{"compound": "Au2Cs2KP2Rb", "space_group": "Pm", "system": "under 4 GPa pressure", "method": "HSE06", "cell parameter a [Å]": 6.141, "lattice parameter b [Å]": 6.054, "cell parameter along the c axis [Å]": 6.437, "theoretical density [g/cm³]": 6.146, "mean nearest-neighbor separation [Å]": 2.879, "shortest P–X distance (X in the first shell) [Å]": 2.390}
{"compound": "Se4Si3", "space_group": "Pbam", "method": "r2SCAN", "remark": "doubtful: the cells may differ in a second way, such as a distortion that only some of them made, so their differences needn't come from the stated change; without LO-TO splitting", "highest optical phonon frequency at Γ [cm^-1]": 385}
{"compound": "AlB2N3", "space_group": "P-4m2", "method": "MS1", "average volume per atom [Å3/atom]": 7}
{"compound": "AuTi3", "space_group": "Cmcm", "method": "PET-OMAD-S (machine-learned potential)", "ΔEf [eV/atom]": -0.3}
{"compound": "Cu2S4SnZn", "space_group": "I-4", "system": "(001) in-plane biaxial strain of +3.6%", "method": "vdW-DF3-opt1", "elastic strain energy [meV/atom]": 12.06, "mean biaxial stress (tension positive) [GPa]": 2.690}
{"compound": "LaNbO4", "space_group": "I41/amd", "lab value": "LaNbO4 (monoclinic, C2/c): density 5.906 g/cm³ (powder, X-ray density, XRD unit cell)", "method": "HSE06", "theoretical density [g/cm³]": 4.984, "mean nearest-neighbor separation [Å]": 1.940, "cell parameter a [Å]": 7.583, "cell parameter along the c axis [Å]": 6.857, "mean distance between the niobium site and the 4 closest atoms [Å]": 1.837}
{"compound": "GeHf2O8Ti", "space_group": "Cmmm", "method": "LDA", "remark": "doubtful: it includes the strain energy of another functional's geometry", "ΔEf [eV/atom]": -3.2}
{"compound": "chalcopyrite BeN2Si", "space_group": "I-42d", "system": "(110) in-plane biaxial strain of +2%", "lab value": "unstrained BeN2Si (wurtzite, P63mc): density 3.24 g/cm³ (X-ray density)", "method": "r2SCAN", "cell parameter a [Å]": 4.081, "cell parameter along the c axis [Å]": 8.282, "theoretical density [g/cm³]": 3.137, "mean nearest-neighbor separation [Å]": 1.756, "shortest Si–X distance (X in the first shell) [Å]": 1.750, "d_max from Si to its first coordination shell [Å]": 1.761}
{"compound": "Zr4GeC2As", "space_group": "P-6m2", "method": "PET-OMAD-S (machine-learned potential)", "ΔEf [eV/atom]": -1.0}
{"compound": "HgMgS2SeZn", "space_group": "Pm", "method": "r2SCANh", "theoretical energy gap [eV]": 1.4}
{"compound": "Y5SbBi4", "space_group": "Immm", "method": "rev-vdW-DF2", "electronic density of states near the Fermi level (within about 0.2 eV) [states/eV per atom]": 0.153}
{"compound": "laitakarite (Bi4Se3)", "method": "r2SCAN+rVV10", "lowest optical phonon frequency at Γ (imaginary shown as negative) [cm^-1]": 23.55}